DFT results

crystal & case & method & remark & result \\
\hline
aqueous-phase scission of the titanium–oxygen bond in Ti(OH)$_3$-OTi(OH)$_3$ (a molecular model for TiO$_2$) by the HF$_2$⁻ ion & with 1 additional explicit H₂O, etchant 1 mol/L, path beginning with the incoming ligand binding to the metal & ωB97M-V/SMD//B3LYP-D4 & this method missed its lab check; the metal has fewer neighbors than in many solids, so may react far more easily than its film; the metal may hold too few waters; with so few waters the barrier may be far off; ωB97M-V's barriers on metals are below measured ones; forms with a further bridge, which can be much lower, were left out & gas-phase electronic component of the free-energy barrier at 25 °C 55.7 kJ/mol; ΔΔG‡_solv (continuum model, 25 °C) -19.5 kJ/mol; zero-point energy contribution to the Gibbs free energy of activation at 25 °C 2.1 kJ/mol; finite-temperature enthalpy correction to the Gibbs free energy barrier (without ZPVE) at 25 °C -4.3 kJ/mol; entropic barrier −TΔS‡ at 25 °C 10.3 kJ/mol \\
aqueous cleavage of the Si-H bond of Si(OSiH3)2(SiH3)-H (a cluster model of silicon's native oxide) by F⁻ with NH4⁺ & associative route in 1 M pre-associated etchant with 3 extra explicit solvent waters & ωB97M-V/SMD//B3LYP-D4 & this method missed its lab check & gas-phase electronic component of the free-energy barrier at 25 °C 9.1 kJ/mol; ΔΔG‡_solv (continuum model, 25 °C) 4.0 kJ/mol; zero-point energy contribution to the Gibbs free energy of activation at 25 °C -7.4 kJ/mol; finite-temperature enthalpy correction to the Gibbs free energy barrier (without ZPVE) at 25 °C 0.2 kJ/mol; entropic barrier −TΔS‡ at 25 °C 57.1 kJ/mol \\
aqueous cleavage of the Ge-O bond in Ge(GeH$_3$)$_3$-OGeH$_3$ (cluster model of germanium's native oxide) by H$_3$PO$_4$ & associative pathway, 3 additional explicit waters, etchant concentration 1 mol/L & ωB97M-V/SMD//B3LYP-D4 & this method missed its lab check & gas-phase electronic component of the free-energy barrier at 25 °C 18.3 kJ/mol; ΔΔG‡_solv (continuum model, 25 °C) -34.3 kJ/mol; zero-point energy contribution to the Gibbs free energy of activation at 25 °C 9.3 kJ/mol; finite-temperature enthalpy correction to the Gibbs free energy barrier (without ZPVE) at 25 °C -0.3 kJ/mol; entropic barrier −TΔS‡ at 25 °C 59.2 kJ/mol \\
Ge–Ge scission by F⁻ in aqueous media (germanium modeled as the GeH$_2$(GeH$_3$)–GeH$_3$ cluster) & extra explicit H2O: 4, etchant: 1 mol/L, pathway: direct, no adduct & ωB97M-V/SMD//B3LYP-D4 & this method missed its lab check; ωB97M-V's barriers for Ge and SiGe are far above those from measured etch rates & gas-phase electronic component of the free-energy barrier at 25 °C 70.5 kJ/mol; ΔΔG‡_solv (continuum model, 25 °C) 40.4 kJ/mol; zero-point energy contribution to the Gibbs free energy of activation at 25 °C -9.9 kJ/mol; finite-temperature enthalpy correction to the Gibbs free energy barrier (without ZPVE) at 25 °C 1.5 kJ/mol; entropic barrier −TΔS‡ at 25 °C 51.5 kJ/mol \\
aqueous-phase scission of the scandium–oxygen bond in Sc(OH)$_2$(H$_2$O)-OSc(OH)$_2$(H$_2$O) (a molecular model for Sc$_2$O$_3$) by the HF$_2$⁻ ion & 3 added explicit waters, c(etchant) = 1 mol/L, via initial addition of the new group to the metal & ωB97M-V/SMD//B3LYP-D4 & this method missed its lab check; the metal has fewer neighbors than in many solids, so may react far more easily than its film; the metal may hold too few waters; ωB97M-V's barriers on metals are below measured ones; forms with a further bridge, which can be much lower, were left out & gas-phase electronic component of the free-energy barrier at 25 °C 64.6 kJ/mol; ΔΔG‡_solv (continuum model, 25 °C) -10.9 kJ/mol; zero-point energy contribution to the Gibbs free energy of activation at 25 °C -0.3 kJ/mol; finite-temperature enthalpy correction to the Gibbs free energy barrier (without ZPVE) at 25 °C -2.2 kJ/mol; entropic barrier −TΔS‡ at 25 °C 4.9 kJ/mol \\
aqueous oxidation of the Ge-Ge bond of Ge(OH)2-Ge on an edge of a ten-atom cage cut from germanium and capped with H, as on a (100) face (a cluster model of germanium) by HO2⁻ & reactants plus 3 explicit H2O, etchant conc. 1 M, multistep oxidative route & ωB97M-V/SMD//B3LYP-D4 & this method missed its lab check; ωB97M-V's barriers for Ge and SiGe are far above those from measured etch rates & gas-phase electronic component of the free-energy barrier at 25 °C -104.5 kJ/mol; ΔΔG‡_solv (continuum model, 25 °C) 108.3 kJ/mol; zero-point energy contribution to the Gibbs free energy of activation at 25 °C 6.2 kJ/mol; finite-temperature enthalpy correction to the Gibbs free energy barrier (without ZPVE) at 25 °C 0.2 kJ/mol; entropic barrier −TΔS‡ at 25 °C 57.2 kJ/mol \\
HF attack on a GaF$_2$(H$_2$O)-OGa(OH)$_2$(H$_2$O) cluster representing Ga$_2$O$_3$ with Ga–O bond rupture in aqueous medium & 3 added explicit waters, c(etchant) = 1 mol/L, via initial addition of the new group to the metal & ωB97M-V/SMD//B3LYP-D4 & this method missed its lab check; the metal has fewer neighbors than in many solids, so may react far more easily than its film; the metal may hold too few waters; ωB97M-V's barriers on metals are below measured ones; forms with a further bridge, which can be much lower, were left out & gas-phase electronic component of the free-energy barrier at 25 °C 31.8 kJ/mol; ΔΔG‡_solv (continuum model, 25 °C) 19.2 kJ/mol; zero-point energy contribution to the Gibbs free energy of activation at 25 °C -5.2 kJ/mol; entropic barrier −TΔS‡ at 25 °C 0.5 kJ/mol \\
breaking of the Y-O bond in a cluster model of Y$_2$O$_3$, YF$_2$(H$_2$O)-OY(OH)$_2$(H$_2$O), by aqueous H$_2$O$_2$ along a pathway that preserves the latter's O-O bond & 3 added explicit waters, c(etchant) = 1 mol/L, via initial addition of the new group to the metal & ωB97M-V/SMD//B3LYP-D4 & this method missed its lab check; the metal has fewer neighbors than in many solids, so may react far more easily than its film; the metal may hold too few waters; ωB97M-V's barriers on metals are below measured ones; forms with a further bridge, which can be much lower, were left out & gas-phase electronic component of the free-energy barrier at 25 °C 34.7 kJ/mol; ΔΔG‡_solv (continuum model, 25 °C) -2.7 kJ/mol; zero-point energy contribution to the Gibbs free energy of activation at 25 °C 4.7 kJ/mol; finite-temperature enthalpy correction to the Gibbs free energy barrier (without ZPVE) at 25 °C -5.3 kJ/mol; entropic barrier −TΔS‡ at 25 °C 12.5 kJ/mol \\